{"formula": "Hg4 Mn1 Se5", "sg": "I-4", "xc": "r²SCAN+rVV10", "computed band-gap energy (incl. SOC) [eV]": 0.00}
{"formula": "Ga3 Sc4 Sn1", "sg": "Pmm2", "xc": "r2SCAN", "computed band-gap energy (incl. SOC) [eV]": 0.00}
{"formula": "epsilon-Hf3N2", "xc": "r2SCAN", "computed band-gap energy (incl. SOC) [eV]": 0.00}
{"formula": "Li1 Sn1 Sr1 Tl1", "sg": "R3m", "xc": "r2SCAN", "computed band-gap energy (incl. SOC) [eV]": 0.00}
{"formula": "Er3 Ga9 Pt2", "sg": "Immm", "xc": "r2SCAN", "remark": "4f levels left out", "computed band-gap energy (incl. SOC) [eV]": 0.00}
{"formula": "In5Sb", "sg": "Cmmm", "xc": "r2SCAN", "computed band-gap energy (incl. SOC) [eV]": 0.00}
{"formula": "Ni14 Sb1 Sn1", "sg": "P4/mmm", "xc": "r2SCAN", "computed band-gap energy (incl. SOC) [eV]": 0.00}
{"formula": "SrAg4Au", "sg": "F-43m", "xc": "r2SCAN", "computed band-gap energy (incl. SOC) [eV]": 0.00}
{"formula": "SrHfP2", "sg": "R3m", "xc": "r2SCAN", "computed band-gap energy (incl. SOC) [eV]": 0.00}
{"formula": "Co1 Ta1 Te4", "sg": "Pmn2_1", "xc": "HSE06", "computed band-gap energy (incl. SOC) [eV]": 0.00}
{"formula": "In3 Mg1 Pt2", "sg": "Pmc2_1", "xc": "r2SCAN", "computed band-gap energy (incl. SOC) [eV]": 0.00}
{"formula": "PtHg4Cl2", "sg": "I4/mmm", "xc": "HSE06", "computed band-gap energy (incl. SOC) [eV]": 0.00}